DFT results

- aqueous-phase reaction of HF2⁻ with SiH2(OH)-SiF3 (Si cluster model) that breaks the Si-Si bond, 3 further explicit waters, etchant at 1 mol/L, an alternative to the lowest path found, associative path: r²SCAN-D4/SMD//B3LYP-D4 (remark: this method missed its lab check) Gibbs energy barrier at 25 °C (largest rise from the reactants or any minimum reached first) 24.5 kJ/mol
- reaction in which HO2⁻ in water oxidizes the silicon–silicon bond of the Si model cluster Si(SiH3)(OH)F-SiH3, 3 further explicit waters, etchant at 1 mol/L, multistep oxidation: r²SCAN-D4/SMD//B3LYP-D4 (remark: this method missed its lab check) Gibbs energy barrier at 25 °C (largest rise from the reactants or any minimum reached first) 36.8 kJ/mol, log10 of the Eyring rate per bond in s⁻¹ (25 °C, 1 mol/L of etchant) 6.3
- aqueous cleavage of the Si-N bond of Si(NHSiH3)2F-NHSiH3 (a cluster model of silicon nitride) by HO2⁻ (keeping its O-O bond), 3 further explicit waters, etchant at 1 mol/L, associative path: LC-ωPBE-D3(BJ)/SMD//B3LYP-D4 (remark: this method missed its lab check; ωB97M-V's Si-N barriers are far below those from measured etch rates) Gibbs energy barrier at 25 °C (largest rise from the reactants or any minimum reached first) 40.5 kJ/mol, log10 of the Eyring rate per bond in s⁻¹ (25 °C, 1 mol/L of etchant) 5.7
- aqueous-phase Si–O bond scission via O-attack of NH2OH on the SiO2 model cluster Si(OH)F2-OSiH3, 3 further explicit waters, etchant at 1 mol/L, associative path: r²SCAN-D4/SMD//B3LYP-D4 (remark: this method missed its lab check) Gibbs energy barrier at 25 °C (largest rise from the reactants or any minimum reached first, even off the path) 57.1 kJ/mol, log10 of the Eyring rate per bond in s⁻¹ (25 °C, 1 mol/L of etchant) 2.8
- the aqueous cleavage of the Si-O bond of Si(CH3)2(OH)-OSiH3 (a cluster model of a low-k organosilicate) by water (helped by H3PO4), 3 further explicit waters, etchant at 1 mol/L, associative path: ωB97M-V/C-PCM//B3LYP-D4 (remark: this method missed its lab check) Gibbs energy barrier at 25 °C (largest rise from the reactants or any minimum reached first) 107.0 kJ/mol, log10 of the Eyring rate per bond in s⁻¹ (25 °C, 1 mol/L of etchant) -5.9
- aqueous SiH3-Br + H2O reaction (Si–Br cleavage assisted by HF), 3 further explicit waters, etchant at 1 mol/L, an alternative to the lowest path found, associative path: ωB97M-V/SMD//B3LYP-D4 (remark: this method missed its lab check) Gibbs energy barrier at 25 °C (largest rise from the reactants or any minimum reached first) 42.8 kJ/mol
- Si-Cl cleavage by HF2⁻(aq) in SiCl3-Cl, 3 further explicit waters, etchant at 1 mol/L, an alternative to the lowest path found, associative path: LC-ωPBE-D3(BJ)/SMD//B3LYP-D4 (remark: this method missed its lab check) Gibbs energy barrier at 25 °C (largest rise from the reactants or any minimum reached first) 56.8 kJ/mol
- the aqueous cleavage of the Ga-P bond of Ga(OH)2(H2O)-PH2 (a cluster model of GaP) by HF, 4 further explicit waters, etchant at 1 mol/L, a path on which the metal first binds the new group: r²SCAN-D4/SMD//B3LYP-D4 (remark: this method missed its lab check; the metal has fewer neighbors than in many solids, so may react far more easily than its film; the metal may hold too few waters; ωB97M-V's barriers on metals are below measured ones) Gibbs energy barrier at 25 °C (largest rise from the reactants or any minimum reached first, even off the path) 63.3 kJ/mol, log10 of the Eyring rate per bond in s⁻¹ (25 °C, 1 mol/L of etchant) 1.7